{"compound": "(1 1 0) Zn₃NiZr₄ surface", "space_group": "P4/mmm, #123", "system": "4.6 Å film", "method": "DFT (PBEsol)", "N(E) within ~0.2 eV of EF [states/eV per atom]": 1.075}
{"compound": "Sc4RhGa3", "space_group": "P4/mmm", "system": "(110) surface, 11.6 Å film", "method": "DFT (PBEsol)", "remark": "doubtful", "N(E) within ~0.2 eV of EF [states/eV per atom]": 0.675}